Computed values

Q: What does hybrid DFT (HSE06) give for KTlS (space group P3m1, trigonal) (on the lattice of RbTlS)?
A: The computed lowest direct bandgap is 2.230 eV.

Q: What does HSEsol give for Ca2MgPd2 (space group Immm, orthorhombic) (+2.4% biaxial strain in the (001) plane)?
A: The computed energy band gap is 0.0 eV.

Q: What does HSE12s give for TaVPt6 (space group Cmmm, orthorhombic) (+0.8% biaxial strain in the (001) plane)?
A: The total magnetic moment per atom is 0.2 μB/atom.

Q: What does PBEsol on HSE06 bands with spin–orbit coupling give for chalcopyrite ZnSiAs2 (space group I-42d, tetragonal)?
A: The directionally averaged electron mobility at 300 K is 418.9 cm² V⁻¹ s⁻¹, the mobility of electrons within the basal plane at T = 300 K is 500.2 cm² V⁻¹ s⁻¹, the c-axis electron mobility at 300 K is 256.4 cm² V⁻¹ s⁻¹, the direction-averaged hole drift mobility at 300 K is 662.3 cm² V⁻¹ s⁻¹, the 300 K ab-plane hole mobility μh is 545.4 cm² V⁻¹ s⁻¹ and the μh along c at 300 K is 896.0 cm² V⁻¹ s⁻¹.
Experimentally, it has an electron mobility of 40 cm²/(V s) (1e+09 carriers per cm³, 298 K), an electron mobility of 40 cm²/(V s) (1e+09 carriers per cm³, 298 K, n-type, non-stoichiometric), a hole mobility of 50 cm²/(V s) (chalcopyrite, 4e+14 carriers per cm³, 298 K, p-type, undoped), a hole mobility of 50 cm²/(V s) and a hole mobility of 50 cm²/(V s) (chalcopyrite, 298 K).

Q: What does hybrid DFT (HSE06) give for Ni9GaGe2 (space group P-3m1) (remark: doubtful)?
A: The E_mix (ref. Ni3Ge and Ni3Ga, both Pm-3m) is -49.69 meV per atom.

Task: estimate the hybrid DFT (HSE06) result for Ta4Ni7Ir (space group C2/m).
Answer: E_f -0.2 eV atom⁻¹

Q: What does MACE-MPA-0 (machine-learned potential) give for K2BaSnI6 (space group R3, rhombohedral)?
A: The bulk modulus B0 is 14 GPa.

Q: What does hybrid DFT (HSE06) give for WMo8 (space group I4/mmm, tetragonal) (+2.4% biaxial strain in the (100) plane)?
A: The computed energy band gap is 0.0 eV.

Task: estimate the PET-OMat-S (machine-learned potential) result for LiAlS2 (space group P63/mmc, hexagonal).
Answer: atomic volume 20 Å^3/atom

Task: estimate the LDA (VWN) result for NbCu (space group P2/m, monoclinic).
Answer: N(E) within ~0.2 eV of EF 0.877 states/eV per atom

Task: estimate the PET-OMat-S (machine-learned potential) result for CsK2Au3 (space group P4/mmm).
Answer: Voigt–Reuss–Hill shear modulus 7.50 GPa, VRH-averaged elastic modulus E 18.90 GPa, C11 23.18 GPa, C12 8.26 GPa, C13 8.62 GPa and C33 20.46 GPa

Task: estimate the DFT (r2SCAN) result for Ta2MoLi (space group P4/mmm) (on the lattice of Ta2MoZn).
Answer: mean nearest-neighbor separation 2.765 Å and Li-site bond length averaged over the 14 nearest neighbours 2.959 Å